Computed values

| formula | system | method | remark | result |
|---|---|---|---|---|
| solid Hf(thd)3(NO3) | molecular crystal, space group P-1, 2 formula units per primitive cell, an ordered model of a disordered crystal | r2SCAN+rVV10//rev-vdW-DF2 | the same calculation in rev-vdW-DF2 missed its lab check on differences between like compounds | static sublimation energy (no vibrations) 179.5 kJ/mol; sublimation enthalpy at 298 K (estimated as the static energy minus 2RT) 174.6 kJ/mol |
| sublimation Al2(OtBu)6(s) → Al2(OtBu)6(g) | molecular crystal, space group P-1, 1 formula unit per primitive cell, hypothetical packing copied from the In analogue, an ordered model of a disordered crystal | PBE0-D4//rev-vdW-DF2 | the same calculation in rev-vdW-DF2 missed its lab check on differences between like compounds | static sublimation energy (no vibrations) 111.1 kJ/mol; sublimation enthalpy at 298 K 107.9 kJ/mol; D4 dispersion part of the static sublimation energy 138.6 kJ/mol |
| solid C6H16Cl2GeN2 (SMILES CN(C)CC[N+](C)(C)[Ge-]([Cl])[Cl]) | molecular crystal, space group P21/c, 4 formula units per primitive cell | r2SCAN+rVV10//rev-vdW-DF2 | the same calculation in rev-vdW-DF2 missed its lab check on differences between like compounds | static sublimation energy (no vibrations) 124.8 kJ/mol; sublimation enthalpy at 298 K (estimated as the static energy minus 2RT) 119.9 kJ/mol |
| solid Zr(C15H27NSi)(C5H5)(Me) (C15H27NSi has SMILES Cc1c(C)c(C)[c-]([Si](C)(C)[N-]C(C)(C)C)c1C) | molecular crystal, space group Pna21, 4 formula units per primitive cell, an ordered model of a disordered crystal | r2SCAN-D4//rev-vdW-DF2 | the same calculation in rev-vdW-DF2 missed its lab check on differences between like compounds | static sublimation energy (no vibrations) 108.1 kJ/mol; sublimation enthalpy at 298 K (estimated as the static energy minus 2RT) 103.1 kJ/mol; D4 dispersion part of the static sublimation energy 78.1 kJ/mol |
| the sublimation Rh2(C11H19N2)4(s) → Rh2(C11H19N2)4(g) (C11H19N2 has SMILES CC(C)(C)c1cc(C(C)(C)C)[n-]n1) | molecular crystal, space group C2/c, 2 formula units per primitive cell | PBE0-D4//rev-vdW-DF2 | the same calculation in rev-vdW-DF2 missed its lab check on differences between like compounds | static sublimation energy (no vibrations) 152.6 kJ/mol; sublimation enthalpy at 298 K 150.1 kJ/mol; D4 dispersion part of the static sublimation energy 181.3 kJ/mol |
| bulk solid Si2I6 | molecular crystal, space group R-3, 1 formula unit per primitive cell | r2SCAN-D4//rev-vdW-DF2 | the same calculation in rev-vdW-DF2 missed its lab check on differences between like compounds | static sublimation energy (no vibrations) 89.3 kJ/mol; sublimation enthalpy at 298 K 84.4 kJ/mol; D4 dispersion part of the static sublimation energy 61.0 kJ/mol |
| solid Zn(C7H9N)2(C5H9OS)2 (C7H9N has SMILES Cc1cncc(C)c1, C5H9OS has SMILES CC(C)(C)C(=O)[S-]) | molecular crystal, space group P-1, 2 formula units per primitive cell, an ordered model of a disordered crystal | PBE0-D4//rev-vdW-DF2 | the same calculation in rev-vdW-DF2 missed its lab check on differences between like compounds | static sublimation energy (no vibrations) 171.1 kJ/mol; sublimation enthalpy at 298 K (estimated as the static energy minus 2RT) 166.1 kJ/mol; D4 dispersion part of the static sublimation energy 179.4 kJ/mol |
| solid Al(iPr-amd)2Cl | molecular crystal, space group C2/c, 2 formula units per primitive cell, hypothetical packing copied from the Ga analogue | rev-vdW-DF2 | this method missed its lab check on differences between like compounds; this functional's sublimation energies depend on the pseudopotentials | static sublimation energy (no vibrations) 142.2 kJ/mol; sublimation enthalpy at 298 K (estimated as the static energy minus 2RT) 137.3 kJ/mol; energy to separate the crystal into unrelaxed molecules 152.9 kJ/mol; energy change of a free molecule on relaxing from its shape in the crystal -10.7 kJ/mol |
| solid Cu(C9H13N2)2 (C9H13N2 has SMILES C(=C1CCC[N-]1)C1=NCCC1) | molecular crystal, space group C2/c, 4 formula units per primitive cell | r2SCAN-D4//rev-vdW-DF2 | the same calculation in rev-vdW-DF2 missed its lab check on differences between like compounds | static sublimation energy (no vibrations) 131.8 kJ/mol; sublimation enthalpy at 298 K (estimated as the static energy minus 2RT) 126.8 kJ/mol; D4 dispersion part of the static sublimation energy 89.7 kJ/mol |
| sublimation 1/3 Cu3(C5H4F3N2)3(s) → CuC5F3H4N2(g) (C5H4F3N2 has SMILES Cc1cc(C(F)(F)F)n[n-]1) | molecular crystal, space group Cc, 2 formula units per primitive cell | PBE0-D4//rev-vdW-DF2 | the same calculation in rev-vdW-DF2 missed its lab check on differences between like compounds | static sublimation energy (no vibrations) 322.3 kJ/mol; sublimation enthalpy at 298 K (estimated as the static energy minus 2RT) 317.3 kJ/mol |
| sublimation 1/2 Cu2(C9H18N2)2(OtBu)2(s) → CuC13H27N2O(g) (C9H18N2 has SMILES CC(C)N1[C-]=[N+](C(C)C)CC1) | molecular crystal, space group P21/c, 2 formula units per primitive cell | rev-vdW-DF2 | this method missed its lab check on differences between like compounds; this functional's sublimation energies depend on the pseudopotentials | static sublimation energy (no vibrations) 138.1 kJ/mol; sublimation enthalpy at 298 K (estimated as the static energy minus 2RT) 133.1 kJ/mol |
| solid Ga(C12H22N3)H2 (C12H22N3 has SMILES CN(C)Cc1ccc(CNC(C)(C)C)[n-]1) | molecular crystal, space group C2/c, 4 formula units per primitive cell, hypothetical packing copied from the Al analogue | PBE0-D4//rev-vdW-DF2 | the same calculation in rev-vdW-DF2 missed its lab check on differences between like compounds | static sublimation energy (no vibrations) 117.1 kJ/mol; sublimation enthalpy at 298 K (estimated as the static energy minus 2RT) 112.2 kJ/mol; D4 dispersion part of the static sublimation energy 109.5 kJ/mol |
| sublimation Zr2(C6H18N4Si)2(NMe2)4(s) → Zr2(C6H18N4Si)2(NMe2)4(g) (C6H18N4Si has SMILES CN(C)[Si]([N-2])(N(C)C)N(C)C) | molecular crystal, space group C2/c, 2 formula units per primitive cell | PBE0-D4//rev-vdW-DF2 | the same calculation in rev-vdW-DF2 missed its lab check on differences between like compounds | static sublimation energy (no vibrations) 135.7 kJ/mol; sublimation enthalpy at 298 K 133.4 kJ/mol; D4 dispersion part of the static sublimation energy 167.4 kJ/mol |
| conversion 2 InBr3 (solid) → In2Br6 (gas) | layered structure, space group C2/m, 2 formula units per primitive cell | r2SCAN+rVV10//rev-vdW-DF2 | the same calculation in rev-vdW-DF2 missed its lab check on differences between like compounds; the volume may be wrong, to judge by measurements | static sublimation energy (no vibrations) 188.6 kJ/mol; sublimation enthalpy at 298 K 183.8 kJ/mol |
| solid Al(C7H13N2)(Me)2 (C7H13N2 has SMILES CN=C(C)C=C(C)[N-]C) | molecular crystal, space group Pmmn, 2 formula units per primitive cell | rev-vdW-DF2 | this method missed its lab check on differences between like compounds; this functional's sublimation energies depend on the pseudopotentials | static sublimation energy (no vibrations) 105.6 kJ/mol; sublimation enthalpy at 298 K 100.5 kJ/mol; energy to separate the crystal into unrelaxed molecules 107.1 kJ/mol; energy change of a free molecule on relaxing from its shape in the crystal -1.5 kJ/mol |
| solid Ga(dmap)2(Me) | molecular crystal, space group P-1, 2 formula units per primitive cell | r2SCAN+rVV10//rev-vdW-DF2 | the same calculation in rev-vdW-DF2 missed its lab check on differences between like compounds | static sublimation energy (no vibrations) 113.8 kJ/mol; sublimation enthalpy at 298 K 108.9 kJ/mol |